Computed values

BaSrLaRuO6 [No. 146], +3% [11-20] uniaxial strain, lateral dimensions fixed
functional: HSE06
remark: not the ground state
largest local magnetic moment (spin contribution): 1.897 Bohr magnetons
strain energy E_s: 8.462 meV per atom
uniaxial stress σ (positive in tension): 5.832 GPa

Ni4SnSiO8 [No. 216]
functional: AM05
largest local magnetic moment (spin contribution): 1.537 Bohr magnetons

Sr3Mg2CoO6 [No. 5]
functional: PBE0
largest local magnetic moment (spin contribution): 2.615 Bohr magnetons

V2FePd5 [No. 139], at the lattice parameters of Co2FePd5
functional: HSEsol
largest local magnetic moment (spin contribution): 3.834 Bohr magnetons